Computed values

Formula, Case, Theory, Minimum O-W distance between adsorbate O and surface W [Å]
MeOH adsorbed on bare W(110), "coverage 0.88 per nm², intact", vdW-DF2, 2.34